{"compound": "ZnGeN2", "space_group": "R3m", "method": "PET-OMAD-S (machine-learned potential)", "bulk modulus [GPa]": 158}
{"compound": "trigonal AlAgCo", "space_group": "P3m1, trigonal", "method": "EAM (force field)", "bulk modulus [GPa]": 112}
{"compound": "rhombohedral Cr2MnSiSe6", "space_group": "R3, rhombohedral", "method": "MACE-MPA-0 (machine-learned potential)", "bulk modulus [GPa]": 64}
{"compound": "MgZn5S5Se", "space_group": "P3m1", "method": "SevenNet-l3i5 (machine-learned potential)", "bulk modulus [GPa]": 65}
{"compound": "rhombohedral Ni4Pt3", "space_group": "R3, rhombohedral", "method": "EAM (force field)", "bulk modulus [GPa]": 206}
{"compound": "trigonal Pd2PTe3", "space_group": "P-3m1, trigonal", "system": "using the Pd2AsTe3 cell parameters", "method": "MACE-MPA-0 (machine-learned potential)", "bulk modulus [GPa]": 36}
{"compound": "monoclinic SnSi4O9", "space_group": "C2, monoclinic", "method": "HSE06", "bulk modulus [GPa]": 127}
{"compound": "tetragonal NiCo3Nb2Si4", "space_group": "P-4m2, tetragonal", "method": "PBEsol", "bulk modulus [GPa]": 216}
{"compound": "trigonal BiInRbH", "space_group": "P3m1, trigonal", "system": "using the RbGaBiH cell parameters", "method": "PBEsol", "bulk modulus [GPa]": 32}
{"compound": "trigonal CuYTe2", "space_group": "P-3m1, trigonal", "method": "PET-OMat-S+D3(BJ) (machine-learned potential)", "bulk modulus [GPa]": 63}
{"compound": "MoRuSi", "space_group": "P-6m2", "method": "MACE-MPA-0 (machine-learned potential)", "bulk modulus [GPa]": 327}
{"compound": "monoclinic Zn3NaCsO4", "space_group": "Cm, monoclinic", "method": "MACE-MPA-0 (machine-learned potential)", "bulk modulus [GPa]": 69}
{"compound": "TiFeCoGe", "space_group": "F-43m", "method": "PBEsol", "bulk modulus [GPa]": 222}
{"compound": "Sr2In", "space_group": "P-62m", "method": "WC", "bulk modulus [GPa]": 25}
{"compound": "rhombohedral VHf3C3N", "space_group": "R3m, rhombohedral", "method": "PBEsol", "bulk modulus [GPa]": 267}
{"compound": "hexagonal Sn2Ta", "space_group": "P6_222, hexagonal", "method": "PBEsol", "bulk modulus [GPa]": 129}
{"compound": "cubic Pt12MnTi3", "space_group": "Im-3m, cubic", "method": "MACE-MPA-0 (machine-learned potential)", "bulk modulus [GPa]": 244}
{"compound": "tetragonal CuSr2LiO4", "space_group": "P4/mmm, tetragonal", "method": "PBEsol", "bulk modulus [GPa]": 102}
{"compound": "trigonal NbLi2F6", "space_group": "P-31m, trigonal", "method": "WC", "bulk modulus [GPa]": 58}
{"compound": "tetragonal OsRuLaSi2", "space_group": "I-4m2, tetragonal", "method": "HSE06", "bulk modulus [GPa]": 136}
{"compound": "monoclinic PdAgPt4Si2", "space_group": "Cm, monoclinic", "method": "PET-OMAD-S (machine-learned potential)", "bulk modulus [GPa]": 182}
{"compound": "orthorhombic GaPdLaSi", "space_group": "Cmcm, orthorhombic", "method": "MACE-MPA-0 (machine-learned potential)", "bulk modulus [GPa]": 83}
{"compound": "hexagonal SnAuCu6", "space_group": "P-6m2, hexagonal", "method": "r²SCAN", "bulk modulus [GPa]": 142}
{"compound": "tetragonal In4CuY5", "space_group": "P4/mmm, tetragonal", "method": "PET-OMat-S (machine-learned potential)", "bulk modulus [GPa]": 58}